r2SCAN predicts that monoclinic Sc3Pd2Al2Ga2 in Pm, monoclinic (remark: doubtful: the cell and its end members may not have kept one structure) has a ΔE_mix vs. P-6 Sc3Pd2Ga4 and P-6 Sc3Pd2Al4 of -32.98 meV per atom.
PBEsol predicts that monoclinic MgCd3Hg3S7 in Cm, monoclinic has an enthalpy of formation of -0.56 eV atom⁻¹.
PET-OMat-S (machine-learned potential) predicts that a neutral Pd self-interstitial in tetragonal YPt2Pd in P4/mmm, tetragonal (32-atom cell, μi = μi(pure element)) has a defect formation energy of 2.20 eV.
HSE06+D3(BJ) predicts that a neutral vacant At site (site 2 of 2) in monoclinic BiAt in C2/m, monoclinic (supercell size: 24 atoms) has a calculated widest DOS gap near the Fermi level EF of 0.389 eV and a calculated HOMO-LUMO energy gap ΔEHL of 0.000 eV.
HSEsol gives the (010) surface of UCdO4 in Cmmm (3.5 Å film) a calculated lowest direct bandgap of 3.810 eV.
optPBE-vdW predicts that the (100) surface of Mg2Cd3Se2Te3 in I-4m2 (4.5 Å film) has an ionization energy of 5.79 eV.
HSE06 predicts that trigonal FeMnCo2Ni8 in P-31m, trigonal has a magnetization M of 1.47 μB per atom.
HSE06 predicts that a (100) slab of WCo2Ni (~9 Å thick ({110} of the parent tetragonal lattice), outermost Co replaced by Ir) has a N(E) within ~0.2 eV of EF of 0.498 states/eV per atom.
PET-OMat-S (machine-learned potential) predicts that monoclinic Sr8TeSe3H8 in C2/m, monoclinic has a vt (polycrystal) of 2.072 km s⁻¹ and a θD from elastic constants of 249.1 K.
r2SCAN+SOC predicts that a neutral Y vacancy (site 1 of 2) in LaY4Al5 in P4/mmm (40-atom cell, from the pure elements) (remark: doubtful: it includes the strain energy of another functional's geometry) has a defect formation energy of 1.69 eV.
SOGGA predicts that Cl substituting for O (next to 2 Ti) in Ba3Ti2PbO9 in P-3m1 (1 in 18) (remark: doubtful: it includes the strain energy of another functional's geometry) has a substitution energy E_sub of 2.41 eV.
PBEsol gives Li incorporated on the Mg sublattice in hexagonal Mg2Pd3Sn3 in P63/mcm, hexagonal (on 1 of 8 sublattice sites) a N(E) within ~0.4 eV of EF of 0.341 states/eV per atom.